Simulation summary

We ran OFR2 on HfNbNiSi2 (space group C2/m) and found that its density of states N(E) averaged over approximately EF ± 0.4 eV is 0.503 states/eV per atom.

When Sc3RhGaAl2SnGe (space group Pm) is calculated with N12 (remark: doubtful: it includes the strain energy of another functional's geometry), the mixing energy relative to Sc₃RhGaAl₂Ge₂ and Sc₃RhGaAl₂Sn₂ in the Amm2 structure is 6.721 meV atom⁻¹.

We ran PBEsol+U on neutral Y on the Cu site in rhombohedral YCuF₆ (space group R3̄) (32-atom cell) and found that its net spin magnetisation per cell is 6 Bohr magnetons and its highest spin magnetic moment among all atomic sites is 1.147 Bohr magnetons.

When the (110) surface of MnRh2Al (space group Fm-3m) (4.2 Å film) is calculated with HISS, the calculated bandgap energy is 0.00 eV.

We ran optPBE-vdW on a neutral vanadium vacancy in tetragonal Ti₂VAu (space group P4₂/mmc) (32-atom cell) (remark: doubtful) and found that its density of states N(E) averaged over approximately EF ± 0.4 eV is 1.086 states/eV per atom, its spin polarization near the Fermi level is 0.10 %, its net spin magnetisation per cell is 3.002 Bohr magnetons and its highest spin magnetic moment among all atomic sites is 1.535 Bohr magnetons.

When hexagonal HfMoSi (space group P6̄2m) is calculated with BEEF-vdW, the volume is 16.6 Å3/atom.

When the (010) surface of Hf3WC4 (space group C2/m) (4.8 Å film) is calculated with DFT-HSE06, the calculated bandgap energy is 0.00 eV.

We ran PBEsol+SOC on cubic HfMnIr₂ (space group Fm3̄m) and found that its density of states N(E) averaged over approximately EF ± 0.2 eV is 0.263 states/eV per atom, its highest spin magnetic moment among all atomic sites is 3.810 Bohr magnetons and its largest orbital moment magnitude on any atom is 0.055 Bohr magnetons.

When a 2D sheet of rhombohedral LaFAt₂ (space group R3m) (1 layer) is calculated with rVV10, the enthalpy of formation is -2.39 eV per atom.

When rhombohedral MgAg₃Ga₃ (112̄0) (space group R3̄m) (8.3 Å film) is calculated with DFT-HSE06 (remark: doubtful), the density of states N(E) averaged over approximately EF ± 0.2 eV is 0.273 states/eV per atom.

We ran DFT-r2SCAN on monoclinic PbBiO₂F (001) (space group P2₁/m) (14.4 Å film) and found that its EA is 2.06 eV.

We ran DFT-r2SCAN on neutral Ga on the As site (site 2 of 4) in triclinic GaAl₂As₂Sb (space group P1) (48-atom cell, from the pure elements) (remark: doubtful) and found that its energy of formation is 2.58 eV.

We ran PBEsol+DMFT on LaCo2P2 (space group P4/nmm) and found that its largest long-lived d-shell local moment in the paramagnetic state is 0.412 Bohr magnetons, its largest equal-time local magnetic moment of any d shell is 1.449 Bohr magnetons and its mass enhancement factor is 1.571.

When Mn replacing Cu in stannite CZTSe (1 in 8) is calculated with DFT-r2SCAN, the ΔE_sub is -0.56 eV.

When rhombohedral LaRu₂NiGa₄ (101̄0) (space group R3̄m) (6.0 Å film) is calculated with DFT-PBEsol, the work function Φ is 3.99 eV.

We ran DFT-PBEsol on monoclinic Ca₂Pt₂In (010) (space group C2/c) (5.6 Å film) and found that its work function Φ is 3.37 eV.

When BaCaCdSb2 (space group Cmc21) is calculated with DFT (LDA) (remark: doubtful: it includes the strain energy of another functional's geometry), the enthalpy of formation is -0.91 eV per atom.

We ran DFT-PBEsol on a neutral Li interstitial in CsICl6 (space group R-3m) (32-atom cell) (remark: doubtful: the cell's symmetry or starting geometry may have kept it from a lower structure) and found that its net spin magnetisation per cell is 1 Bohr magnetons and its highest spin magnetic moment among all atomic sites is 0.136 Bohr magnetons.

When Ti replacing Mo in scheelite-type strontium molybdate (space group I4₁/a) (1 in 4) is calculated with DFT-r2SCAN, the length of lattice vector a is 5.419 angstrom, the cell parameter along the c axis is 12.01 angstrom, the ⟨dNN⟩ (dopant site, 4-fold coordination) is 1.836 angstrom and the per-atom volume change ΔV/V0 is 0.503 %.

We ran DFT-PBEsol on tetragonal RbK₂TeH (space group P4/mmm) and found that its enthalpy of formation is -0.69 eV per atom.

We ran DFT-HSE06 on Sc replacing Al (site 2 of 2) in D022 niobium trialuminide (1 in 27) and found that its density of states N(E) averaged over approximately EF ± 0.4 eV is 0.139 states/eV per atom.

We ran DFT-r2SCAN on orthorhombic SrCa₅V₄O₁₄ (space group Amm2) and found that its density of states N(E) averaged over approximately EF ± 0.4 eV is 0.295 states/eV per atom.

We ran MS-PBEl on tetragonal BaYAg₂ (110) (space group P4/mmm) (8.0 Å film) and found that its calculated bandgap energy is 0.00 eV.

We ran DFT-HSE06 on a neutral Se vacancy in orthorhombic Sc₃Se (space group Pnma) (32-atom cell, Se-rich) (remark: doubtful: it includes the strain energy of another functional's geometry) and found that its energy of formation is 4.40 eV.